Simulation summary

The (103) surface of Ba3Sc2O7 in I4/mmm (ending in half a plane of Ba over O) was studied in DFT-r2SCAN, where its specific surface energy equals 0.95 J/m2.
Within DFT-HSE06, the (20-21) surface plane of LuCuS2 in P3m1 (S-terminated, with Lu beneath, from the bulk band edges) is found to have an E_vac − E_CBM of 3.42 eV.
Within DFT-r2SCAN, the (100) surface plane of CoIrP in F-43m (CoIr-terminated, with P beneath) is found to have an E_vac − EF of 4.96 eV.
Within r2SCAN with HSE06 band edges, a zinc vacancy in Zn4BeS5 in I-4m2 (4e site at (0, 0, 0.2), most favorable growth conditions for the defect) (remark: further charges may be stable) is found to have a defect formation energy E^f for a mid-gap Fermi level of 0.69 eV.